Computed values

dissociative electron ionisation of isolated Pd(CO)<sub>4</sub> (products: Pd(CO)<sub>3</sub>, CO⁺, 2 e⁻) by ωB97M-V//ωB97X-D3(BJ) (remark: not checked against measurements) → thermodynamic threshold energy at 0 K 14.58 eV
reaction TeOF<sub>4</sub>(g) + e⁻ → TeF<sub>4</sub>⁺(g) + O⁻(g) + e⁻ by PBE0-D3(BJ)//ωB97X-D3(BJ) (remark: not checked against measurements) → thermodynamic threshold energy at 0 K 12.34 eV
reaction HfCl<sub>4</sub>(AsH<sub>3</sub>)(g) + e⁻ → HfCl<sub>4</sub>⁻(g) + AsH<sub>3</sub>⁺(g) + e⁻ by r2SCAN-D4//ωB97X-D3(BJ) (remark: not checked against measurements) → thermodynamic threshold energy at 0 K 8.85 eV
gas-phase dissociative ionization e⁻ + SiMeI2 → SiMeI + I⁺ + 2 e⁻ by B2GP-PLYP-D3(BJ)//ωB97X-D3(BJ) (remark: not checked against measurements) → thermodynamic threshold energy at 0 K 12.28 eV
dissociative electron attachment to gas-phase Rh(SiH<sub>3</sub>)(CO) forming SiH<sub>3</sub>⁻ and Rh(CO) by r2SCAN-D4//ωB97X-D3(BJ) (remark: not checked against measurements) → thermodynamic threshold energy at 0 K 1.70 eV
the gas-phase dissociative ionization e⁻ + SnCl(NMe2)2 → SnCl(NMe2) + NMe2⁺ + 2 e⁻ by PBE0-D3(BJ)//ωB97X-D3(BJ) (remark: not checked against measurements; a ground state's spin is unsure; the ion is taken intact, though it has a lower isomer) → thermodynamic threshold energy at 0 K 9.38 eV
the gas-phase ion-pair formation e⁻ + ZrCl2(OMe) → ZrCl(OMe)⁺ + Cl⁻ + e⁻ by CCSD(T)//ωB97X-D3(BJ) (remark: not checked against measurements) → thermodynamic threshold energy at 0 K 8.34 eV
the gas-phase dissociative ionization e⁻ + GaH2(NH2) → GaH2 + NH2⁺ + 2 e⁻ by PBE0-D3(BJ)//ωB97X-D3(BJ) (remark: not checked against measurements) → thermodynamic threshold energy at 0 K 14.95 eV